First-principles data

GW (G0W0@r2SCAN) gives Na₂Li₂V₄Se₅S₃ in Cm, no. 8 a calculated electronic band gap of 0.73 eV.
rSCAN predicts that In₄N₂PAs in P3m1, no. 156 has a DOS near EF (about ±0.4 eV) of 0.085 states/eV per atom.
DFT-r2SCAN predicts that niobium vanadium oxide (NbV₃O₈) in C2/m, no. 12 has a DOS near EF (about ±0.4 eV) of 0.291 states/eV per atom, an electron spin polarization in an energy window around EF of 81.14 % and a maximum spin magnetic moment on a single atom of 2.094 μ_B.
DFT-r2SCAN gives As substituting for O in CdO in Fm-3m (6.25% As) a unit-cell parameter a of 4.775 Å, a doped-site bond distance d_avg, averaged over the 6 nearest neighbours of 2.564 Å and a change in average atomic volume of 4.462 %.
TM predicts that barium bismuth oxide in P1̄, no. 2 has a DOS near EF (about ±0.4 eV) of 0.056 states/eV per atom.
DFT (LDA) predicts that a (001)-oriented surface of intermetallic Ca₈Y in I4/mmm, no. 139 (8.2 Å thick film) has a calculated electronic band gap of 0.00 eV.
DFT-HSE06 predicts that perovskite rubidium copper trifluoride in I4/mcm, no. 140 has a G_Hill of 22.91 GPa, an aggregate Young's modulus Y (VRH) of 56.50 GPa, an elastic stiffness constant C11 of 51.68 GPa, an elastic stiffness constant C12 of 10.96 GPa, an elastic stiffness constant C13 of 24.02 GPa and an elastic stiffness constant C33 of 136.0 GPa.
MS2 predicts that a neutral platinum vacancy defect (VPt) (next to 2 Ag, 8 Pt and 2 Zr) in intermetallic ZrPt₆Ag in P4/mmm, no. 123 (32-site supercell) has a DOS near EF (about ±0.4 eV) of 0.752 states/eV per atom.
r2SCAN+SOC gives the (110) surface of Ag2In3Bi in Fmm2 (9.9 Å film) a DOS near EF (about ±0.2 eV) of 0.370 states/eV per atom.
r2SCAN+SOC gives a (100)-oriented surface of intermetallic Nb₂W₂Mo₃ in C2/m, no. 12 (14.9 Å thick film) a DOS near EF (about ±0.2 eV) of 0.648 states/eV per atom.
TPSS gives lanthanum zirconium titanium silicide (La₄ZrTi₃Si₄) in I4̄2m, no. 121 (remark: doubtful: it includes the strain energy of another functional's geometry) a formation energy per atom of -0.58 eV atom⁻¹.
DFT-HSE06 gives a (110)-oriented surface of intermetallic Mg₄Ag₅Sn in P4/mmm, no. 123 (4.8 Å thick film) a DOS near EF (about ±0.2 eV) of 0.319 states/eV per atom.
PET-OMat-S (machine-learned potential) predicts that a neutral Au-on-Pd antisite (4-fold site) in La2Pd3AuAs4 in P-4m2 (30-atom cell, from the pure elements) has a ΔEf of 0.67 eV.
DFT-r2SCAN predicts that Al₃BP₄ in Cm, no. 8 has an avg. NN distance (P) of 2.121 Å.
rVV10 predicts that a selenium-for-bromine substitution (Se_Br) in VBr₂I in Cmcm, no. 63 (1 out of 16) has a DOS near EF (about ±0.4 eV) of 0.599 states/eV per atom, an electron spin polarization in an energy window around EF of 92.14 %, a cell spin magnetic moment of 15 μ_B and a maximum spin magnetic moment on a single atom of 1.891 μ_B.
DFT-PBEsol gives a neutral strontium vacancy defect (VSr) in intermetallic SrAgAl₆ in P4/mmm, no. 123 (32-site supercell) a DOS near EF (about ±0.4 eV) of 0.292 states/eV per atom.
DFT-HSE06 predicts that a neutral C interstitial in Pt3Cu8 in C2/m (33-atom cell) (remark: doubtful: the k-mesh, or the interpolation on it, may be too coarse) has a DOS near EF (about ±0.4 eV) of 0.257 states/eV per atom.
DFT-PBEsol gives an arsenic-for-sulfur substitution (AsS) (site 2 of 7) in Ag₄CdGe₂S₇ in Cc, no. 9 (1 out of 14) (remark: doubtful: the moment doesn't fit the electron count, so bands are partly filled on this k-mesh) a cell spin magnetic moment of 0.556 μ_B and a maximum spin magnetic moment on a single atom of 0.124 μ_B.
DFT-r2SCAN gives a (100)-oriented surface of barium indium aluminum telluride (BaInAlTe₄) in P4/nbm, no. 125 (12.8 Å thick film) an ionization potential (IP) of 5.69 eV.
DFT-HSE06 gives CdHg₆SeS₆ in Imm2, no. 44 a calculated electronic band gap of 0.50 eV.
HISS predicts that a (112̄0)-oriented surface of SrHOI in P6₃mc, no. 186 (4.2 Å thick film) has a calculated electronic band gap of 5.42 eV.
DFT-HSE06 gives a (110)-oriented surface of rubidium thallium sulfide (RbTlS) in C2/m, no. 12 (4.2 Å thick film) a calculated direct band gap of 2.489 eV.
r2SCAN+D3(BJ)-ATM gives a (112̄0)-oriented surface of Ga₂BP₃ in P3m1, no. 156 (7.3 Å thick film) an ionization potential (IP) of 5.59 eV.
DFT-HSE06 predicts that the (010) surface of WMo2Ge6 in Immm (8.2 Å film) has an electron work function of 4.50 eV.